Calculated properties

1. triclinic Nb2MoWS6Se2 in P1, no. 1, (001)-plane biaxial strain: -2%: rev-vdW-DF2 mean atomic volume 18.4 A^3/atom
2. Ba5AgZn4 in P4/mmm: PET-MAD-S 1.6 (machine-learned potential) Voigt–Reuss–Hill shear modulus 13.92 GPa, Young's modulus E in the Hill approximation 35.47 GPa, C11 42.79 GPa, C12 17.68 GPa, C13 18.05 GPa, C33 42.77 GPa